At the TM level, intermetallic Ti4Co7Ni [P2/m] (remark: doubtful: it includes the strain energy of another functional's geometry) shows an energy of mixing from TiCo2 and TiNi2 in the Fd-3m structure of 4.321 meV/atom.